First-principles data

crystal; space group; system; method; orientationally averaged effective hole mass (harmonic average) [m_e]
Al3 La2 Lu1 O9; Cmmm; P = 6 GPa; GGA-PBE; 0.861